[ωB97M-V//r2SCAN+rVV10] methylated amorphous SiO2 as a model for SiOCH, with 2.8 Si–CH3 nm⁻² and 1.4 OH nm⁻², reaction O-H* + Ru(EtCp)(dmpd) → O-Ru(EtCp)* + Hdmpd (Ru(EtCp)(dmpd) = (2,4-dimethylpentadienyl)(ethylcyclopentadienyl)ruthenium) at a full inhibitor layer of acetic acid (bound by AcOH + OH* → C2H3O2* + H2O; 0.7 per nm²), supercell area of 1.45 nm² (remark: not checked against measurements; one patch of a glass that a learned potential made; the slab may have a lower form; the top may be a constrained point on the way into the layer): saddle-point energy relative to the isolated reactants = 1.01 eV, ETS − EIS, with the adsorbed state as initial state (IS) = 1.78 eV, ΔETS, inhibited minus uninhibited surface, each at its best site = 0.58 eV